formula & symmetry & theory & remark & energy relative to the Cmcm structure [meV/atom] \\
\hline
MgMoO4 & C2/c & LDA & doubtful: it includes the strain energy of another functional's geometry & -17.37 \\
MgSiO$_3$ & Pmma, no. 51 & r2SCAN+rVV10 & doubtful: it includes the strain energy of another functional's geometry & -105.7 \\
ZrSi & F-43m, no. 216 & MS2 & - & 1404 \\
VInO$_4$ & Pnc2, no. 30 & r2SCAN+D3(BJ)-ATM & - & 49.41 \\